Simulation summary

Formula; Symmetry; System; Theory; Remark; Result
W(CO)₄⁻ formation from gaseous W(C₂H₄)(CO)₄ by electron-induced dipolar dissociation with loss of C₂H₄⁺; -; -; r2SCAN-D4//ωB97X-D3(BJ); not checked against measurements; thermochemical threshold energy at 0 K 9.80 eV
gaseous Rh(EtCp)(SiH3)2; -; -; ωB97X-D3(BJ); a species has a lower, rearranged form; dipole moment 4.29 D
Lu,Ta-codoped polar orthorhombic ZrO₂ (Pca2₁) with 12.5% Lu and 12.5% Ta on the cation sites; -; stress-free, one quasi-random Zr24Lu4Ta4O64 cell, uniform polarization reversal with the polar and spacer layers swapping roles; r2SCAN+rVV10; not checked against measurements; "energy of the reversed state relative to the start, with the dopants left in place -4.5 meV per formula unit; spontaneous polarization (half the charge switched along c) 53.3 μC/cm²"
tetragonal (P42/nmc) Hf₀.₅Zr₀.₅O₂ co-doped with 3.12 at.% Lu and 3.12 at.% Ta (cation basis); -; stress-free, one quasi-random Hf15Zr15LuTaO64 cell; HSE06 on r2SCAN+rVV10 geometries; the same calculation in r2SCAN+rVV10 missed its lab check; energy relative to the polar Pca21 phase 51.1 meV per formula unit
interstitial O in a stack of monoclinic HfO2(010) between Mo(110) electrodes with 5.6 more O per nm²; -; 1.5 Å from the electrode's outer plane at interface 2, 9.4×10¹³ per cm²; LAK; one site in one model; "number of Bader electrons that the electrode gains from the defect -0.97; Bader charge of the O atom -1.24 e"
the gas-phase dissociation WCl5(OEt)⁺ → WCl5 + OEt⁺ (rearranged); -; -; ωB97M-V//ωB97X-D3(BJ); "not checked against measurements; the ion is at best metastable"; dissociation energy at 0 K -0.79 eV
Zr₅AgSb₃; P6₃/mcm; r2SCAN structure; LAK; -; "product ρλ of resistivity and mean free path (constant mean free path, along a) 39.4 ×10⁻¹⁶ Ω m²; product ρλ of resistivity and mean free path (constant mean free path, along c) 15.5 ×10⁻¹⁶ Ω m²; product ρλ of resistivity and mean free path (constant mean free path, from the conductivity's mean over directions) 26.1 ×10⁻¹⁶ Ω m²"
hydrogenated amorphous silicon carbonitride (SiCN:H) with 39% H (modelled as Si36N22C28H54); -; one Xe atom, at one cell's lowest site, centred 2.79 Å from the nearest atom of the undisturbed glass, closest contact Xe to H 2.84 Å; PBE0-D3(BJ) on r2SCAN+rVV10 geometries; "not checked against measurements; the glass is a bond-switching model"; solution energy (from the free gas, negative if bound) -0.43 eV
amorphous In-Ga-Zn oxide (In:Ga:Zn = 4:1:1); -; "O atom (bonded to 4 In; 2.96 Å from the defect) at an O vacancy holding one H (charge +1; as H on metal; the missing O was bonded to 3 In and 1 Zn; nearest metals Zn at 1.9 Å, In at 2.1 Å, In at 2.2 Å, In at 2.4 Å and In at 3.6 Å)"; HSE06 on r2SCAN geometries; "such values missed their lab check; a learned potential made the glass"; quadrupole coupling C_Q of ¹⁷O 1.94 MHz
SiO₂ (amorphous, 4.1 surface OH per nm²); -; "C atom (in C4H11O3Si; bonded to 2 H, O and C; one of 2 alike) of the adsorbed product of the step O-Si(OEt)3* + H2O → O-Si(OH)(OEt)2* + EtOH (earlier: Si(OEt)4 binds at O-H and loses OEt as EtOH), coverage 0.69 per nm²"; r2SCAN on r2SCAN+rVV10 geometries; "one small patch, and a learned potential made the glass; the surface is metastable, as it has a lower form; the product may have lower forms"; "Bader charge of C (ground state) 0.57 e; Bader charge of C (with the core hole, counting its charge) -0.52 e; adsorbate's gain of Bader electrons with the core hole (which overstates the charge transfer) 0.05; range of the initial-state C 1s shifts over the like atoms (highest less lowest) 0.14 eV"
Cl2 adsorbed on bare α-Al2O3(0001); -; coverage 0.73 per nm², reacted: split into Cl (on O) and Cl (on Al), 1 Cl-Cl bond opened; HSE06-D3//r2SCAN+rVV10; "not checked against measurements; other products may be lower"; reactive adsorption energy from the gas (negative if exothermic) -0.98 eV
NbSi2; P6222; randomly placed Si vacancies, 12.2 per 100 lattice sites, or 18% of the Si sites, atoms at rest, averaged over directions; PBEsol + Kubo-Greenwood; "not checked against measurements; many defects may have changed form on relaxing; not fully relaxed"; "residual resistivity 193 μΩ cm; residual resistivity per defect concentration 16 μΩ cm per % of sites"
Ge; Fd-3m; ordered alloy with Si on 1 of 8 Ge sites, neutral Ge7Si cell of symmetry P-43m, in shear on (111) along [11-2], other stresses relaxed; DFT (r2SCAN); -; "volume change (at 1.4% shear strain) 0.0 %; volume change (at 3.5% shear strain) 0.0 %; volume change (at 7% shear strain) 0.0 %; volume change (at 10.5% shear strain) -0.1 %; volume change (at 14% shear strain) -0.2 %; volume change (at 17.5% shear strain) -0.4 %"
non-crystalline silicon oxycarbide containing 9 atom % C but no H (simulation cell Si₄₂C₁₀O₆₄); -; reaction Si-C + NH3 → Si-NH2 + H-C of one molecule with one Si-C bond, at one 1.96 Å bond picked for a low product, with the attacked Si bonded to 3 O and 1 C, and the leaving C to 4 Si at angles of 105°, 106° and 127° to the bond; r2SCAN+rVV10; "this method missed its lab check on reaction energies; the glass is a bond-switching model"; reaction energy (from the free gas and the empty glass, negative if favourable) -2.02 eV
2H-aluminium nitride; -; Si_Al-V_N complex, in its lowest form at each charge; DFT (r2SCAN); not checked against measurements; "lowest principal value of the elastic dipole (positive if it expands the crystal) (charge -1, Fermi level at the valence band top) -7.5 eV; middle principal value of the elastic dipole (positive if it expands the crystal) (charge -1, Fermi level at the valence band top) 0.3 eV; highest principal value of the elastic dipole (positive if it expands the crystal) (charge -1, Fermi level at the valence band top) 2.8 eV"
CH/IrSi(011), Si-terminated (axes b < a < c); -; 1.57 nm² cell; rev-vdW-DF2; the surface itself rearranges; "work function (7.6 per nm²) 4.26 eV; mean Bader charge per adsorbate (7.6 per nm²) -1.05 e; work function (10.2 per nm²) 4.25 eV; mean Bader charge per adsorbate (10.2 per nm²) -1.14 e; work function (10.8 per nm²) 4.22 eV; mean Bader charge per adsorbate (10.8 per nm²) -1.15 e"